Simulation summary

Q: What does derived from r2SCAN and from the RPA on formation and cohesion (on PBE's orbitals) give for rock-salt ScSb [No. 225]?
A: The correction by the RPA to the formation energy is 0.07 eV per atom.